When the reaction O-H* + Ru(EtCp)2 → O-Ru(EtCp)* + EtCpH (Ru(EtCp)2 = bis(ethylcyclopentadienyl)ruthenium) at a full inhibitor layer of (diethylamino)trimethylsilane (bound by SiMe3(NEt2) + H* → SiC3H9* + C4H11N; 0.7 per nm²) on methylated amorphous SiO2 with 2.8 × 10¹⁴ Si-CH3/cm² and 1.4 × 10¹⁴ OH/cm² (SiOCH model) (1.45 nm² supercell, gas pressure 10 Pa) is calculated with transition-state theory on r2SCAN+rVV10 (remark: not checked against measurements; one patch of a glass that a learned potential made; the slab may have a lower form; with estimated vibrations), the log10 of the net rate per site in s⁻¹, ignoring competing reactions (150 °C) is -23.8, the log10 of the net rate per site in s⁻¹, ignoring competing reactions (250 °C) is -18.5 and the log10 of the net rate per site in s⁻¹, ignoring competing reactions (350 °C) is -15.4.